DFT results

α-cristobalite SiO2(101) with 4.9 single silanols per nm², band of the O-H stretch of hydrogen-bonded OH bonded to Hf and Si (one mode per cell) at the reacting site before the step O-HfCl3* + H2S → O-HfCl2(SH)* + HCl (earlier: HfCl4 binds at O-H and loses Cl as HCl), 1.6 nm² cell by PBEsol (remark: such values missed their lab check in r2SCAN+rVV10) → harmonic normal-mode frequency 3267 cm^-1